DFT results

## CuRu2OI6 [P2/m]
r²SCAN+rVV10 results
ΔEf: -0.26 eV atom⁻¹

## MgCrF5 [C2/c]
r²SCAN+U results
mass loss as F2 in the first decomposition step: 33.3 %

## ReHfPb2O6 (0 1 0) [No. 12]
r²SCAN results
remark: perhaps lowered by a distortion
γ_surf: 0.95 J m⁻²

## LaSc(BH4)6 [P-31c]
r²SCANh results
magnetic moment per atom: 0.00 μB/atom

## SrHI [P4/nmm]
HSE06 results
computed VBM–CBM gap: 4.32 eV

## IrMnCsH6 [No. 149]
r²SCAN results
highest magnetic moment on any atom: 3.88 μB
saturation magnetization: 0.00 T
energy of the lowest non-ferromagnetic order relative to the ferromagnetic state: -23 meV per magnetic atom

## MnPt2AsF3 [P21/m]
a learned potential, on a structure that the potential relaxed and DFT didn't results
volume of the MLFF-optimized structure without DFT optimization: 17.17 Å^3/atom
E_f (MLIP energy and geometry, not DFT-relaxed): -1.370 eV atom⁻¹
ΔE_MLIP vs. competing phases (MLIP-relaxed, not DFT-relaxed): 425 meV/atom

## MoAl2O5 [No. 14]
r²SCAN results
computed smallest valence-to-conduction band separation at the same k-point: 0.34 eV